DFT results

clean TiN(100), C atom (bonded to 2 H and 2 C) of intact adsorbed EtCOOH, surface concentration Γ = 0.86 nm⁻² by RPBE ΔSCF on r2SCAN+rVV10 geometries (remark: not checked against measurements; at best metastable, as a reacted form is lower; the hole is probably overscreened in this small cell; a charge-transfer final state, so the main line may lie higher) -> core-level C 1s binding-energy shift (relative to C bonded to 2 H and 2 C in gaseous EtCOOH, after adding the adsorbate-free surface's work function) -1.90 eV
bare Cu(111) surface, C atom (bonded to 2 H and O, and to Cu of the surface) of intact adsorbed HCHO, surface concentration Γ = 1.14 nm⁻² by PBEsol ΔSCF on r2SCAN+rVV10 geometries (remark: not checked against measurements) -> core-level C 1s binding-energy shift (relative to C bonded to 2 H and O in gaseous HCHO, after adding the adsorbate-free surface's work function) -5.29 eV
bare CoSi2(111), ending in a Si-Co-Si trilayer, C atom (bonded to H, N and C; one of 2 alike) of intact adsorbed pyridine, coverage 0.91 per nm² by RPBE ΔSCF on r2SCAN+rVV10 geometries (remark: not checked against measurements) -> core-level C 1s binding-energy shift (relative to C bonded to H, N and C in gaseous pyridine, after adding the adsorbate-free surface's work function) -1.09 eV
SiO2/4H-SiC(11-20), C atom (bonded to 3 Si at 1.79 to 1.81 Å; 0.0 Å from the defect's centre; 0.8 Å into the 4H-SiC from the interface) at a C dangling bond (backed by three Si) (charge -1; 0.8 Å into the 4H-SiC from the interface) in a stack by r2SCAN ΔSCF on HSE06 geometries (remark: atoms' shifts narrowly missed their lab check; one small model of the interface) -> core-level C 1s binding-energy shift (relative to the mean line inside the 4H-SiC without the defect) -2.00 eV
clean (0001) face of Al2O3 in the alpha phase, C atom (in C4H10Ga; bonded to 3 H and C; C-C 1.54 Å) of reacted GaEt3 (split into C4H10Ga (on Al and O) and C2H5 (on Al)), surface concentration Γ = 0.73 nm⁻² by r2SCAN ΔSCF on r2SCAN+rVV10 geometries (remark: not checked against measurements; other products may be lower) -> core-level C 1s binding-energy shift (relative to C bonded to 3 H and C in gaseous GaEt3) -0.32 eV, initial-state part of the C 1s shift (relative to C bonded to 3 H and C in gaseous GaEt3) 0.62 eV, final-state (screening) part of the C 1s shift (relative to C bonded to 3 H and C in gaseous GaEt3) -0.94 eV
H-covered Ru(0001) (θ = 1 ML, fcc sites), C atom (in C2H2F3O2; bonded to 3 F and C) of reacted CF3COOH (turned into C2H2F3O2 (with H from the slab, on Ru)), surface concentration Γ = 0.99 nm⁻² by PBEsol ΔSCF on r2SCAN+rVV10 geometries (remark: not checked against measurements; other products may be lower) -> core-level C 1s binding-energy shift (relative to C bonded to 3 F and C in gaseous CF3COOH, after adding the adsorbate-free surface's work function) -2.12 eV
diamond cubic Si [Fd-3m], O–C defect pair (O_i–C_Si), charge 0, atom: C with 4 Si at 1.95 to 2.03 Å, part of the defect by r2SCAN ΔSCF (remark: such values missed their lab check; one k-point can split like atoms by about 0.3 eV) -> core-level C 1s binding-energy shift (relative to C on Si's site at charge 0) -0.19 eV, initial-state part of the C 1s shift (relative to C on Si's site at charge 0) -0.28 eV, final-state (screening) part of the C 1s shift (relative to C on Si's site at charge 0) 0.09 eV
dehydrated a-SiO2 (strained, exposed Si sites, 1.4 free OH nm⁻²), C atom (bonded to 2 H and 2 C; C-C 1.52 to 1.54 Å) of intact adsorbed BuPO3H2, surface concentration Γ = 0.69 nm⁻² by HSE06 ΔSCF on r2SCAN+rVV10 geometries (remark: not checked against measurements; one small patch, and a learned potential made the glass; the surface is metastable, as it has a lower form; at best metastable, as a reacted form is lower) -> core-level C 1s binding-energy shift (relative to C bonded to 2 H and 2 C in gaseous BuPO3H2, 1.52 and 1.53 Å from its heavy neighbours) 0.58 eV